First-principles data

With PET-MAD-S 1.6 (machine-learned potential), we obtain for Mo₃WSb₆ (molybdenum tungsten antimonide) in Cm a formation enthalpy of 0.11 eV/atom.

Calculations on Cu2 F12 Si1 Sn1 in P1̄ with HSE yield a formation enthalpy of -2.52 eV/atom.

With rMS-RPBEl, we obtain for In3 Ir2 Rh1 Ti2 Zr1 in Amm2 (remark: doubtful: it includes the strain energy of another functional's geometry) a formation enthalpy of -0.58 eV/atom.

With GGA-PBEsol, we obtain for Co₅NiCu₄ intermetallic in P3m1 a formation enthalpy of 0.08 eV/atom.

Calculations on Sr₂HfTe₄ (strontium hafnium telluride) in Pbam with LDA (remark: doubtful: it includes the strain energy of another functional's geometry) yield a formation enthalpy of -1.25 eV/atom.

With BEEF-vdW, we obtain for Ti₆Fe₄AlIn intermetallic in I4/mmm a formation enthalpy of -0.30 eV/atom.

With vdW-DF2, we obtain for I1 O6 Pt1 Rb1 in P312 (remark: doubtful: it includes the strain energy of another functional's geometry) a formation enthalpy of -0.50 eV/atom.

Calculations on TaNb₄Ge₃ (tantalum niobium germanide) in I4/mcm with GGA-PBEsol yield a formation enthalpy of -0.53 eV/atom.

With WC, we obtain for O8 Si3 Sn1 in P3 (remark: doubtful: it includes the strain energy of another functional's geometry) a formation enthalpy of -2.44 eV/atom.

With rSCAN, we obtain for Ba1 O3 Sb1 in R3̄ (remark: doubtful: it includes the strain energy of another functional's geometry) a formation enthalpy of -2.28 eV/atom.

Calculations on Ti₂Ru₄PtAl₃ intermetallic in R3m with r²SCAN yield a formation enthalpy of -0.95 eV/atom.

With MS-PBEl, we obtain for C2 Hf1 N1 Ti2 in I4mm (remark: doubtful: it includes the strain energy of another functional's geometry) a formation enthalpy of -1.17 eV/atom.

With revTPSS, we obtain for SiAsS in P-1 (remark: doubtful: it includes the strain energy of another functional's geometry) a formation enthalpy of -0.34 eV/atom.

With HSE, we obtain for Ge1 Si1 Sn2 in I2₁2₁2₁ a formation enthalpy of 0.09 eV/atom.

With SOGGA, we obtain for Cs₂NiCl₅ (cesium nickel chloride) in I4mm a formation enthalpy of -1.32 eV/atom.

Calculations on RhPt in P4/nmm with HSE (remark: doubtful: it includes the strain energy of another functional's geometry) yield a formation enthalpy of -0.03 eV/atom.